compound, method, remark, "bond strength (BDE, 0 K) [eV]"
gas-phase bond fission of RuO₂H yielding RuO₂ + H, CCSD(T)//ωB97X-D3(BJ), not checked against measurements; some of this molecule's thresholds have a large triples correction, 2.66
gas-phase bond fission of SbH₂F yielding SbHF + H, B2GP-PLYP-D3(BJ)//ωB97X-D3(BJ), not checked against measurements, 2.65
gas-phase bond fission of RhOBr₂ yielding RhOBr + Br, PBE0-D3(BJ)//ωB97X-D3(BJ), not checked against measurements, 2.45
gas-phase bond fission of WO₂ yielding WO + O, CCSD(T)//ωB97X-D3(BJ), not checked against measurements; some of this molecule's thresholds have a large triples correction; a ground state's spin is unsure, 6.71